DFT results

r²SCAN gives Sc5Ga6 (#65) (remark: the magnetic order is undecided) a maximum local magnetic moment of 0.13 μ_B, a μ_0M_s of 0.05 T, an abs(P(E_F)) of 28 % and a lowest energy among non-FM spin configurations, referenced to FM of 4 meV per magnetic atom.